Calculated properties

* tolbachite (CuCl2) in C2/m, monoclinic: r²SCAN+rVV10 stabilisation energy of spiral magnetic order with respect to the lowest-energy collinear order 0.8 meV per magnetic atom, twist rate of the spin spiral 249 ° per nm, spin-spiral wavelength λ 14 Å, spin-spiral turn angle between the closest neighbors that turn, measured from collinear alignment 82 deg